| compound | space group | case | method | remark | maximum spin magnetic moment on a single atom [Bohr magnetons] |
|---|---|---|---|---|---|
| BiIrSrBaO6 | P1, no. 1 | - | HSEsol | - | 1.003 |
| (110) GaMoO4 surface | I41md, no. 109 | 9.2-Å-thick slab | HSE06 | - | 0.897 |
| CrHf5N6 | P2/m, no. 10 | neutral nitrogen self-interstitial (N_i), supercell size: 24 atoms | r2SCAN | doubtful: the result may have an error that comes from the set-up or the analysis | 2.118 |
| Ba2VO4 | I4/mmm | (001) surface, 19.9 Å film | r2SCAN | - | 0.977 |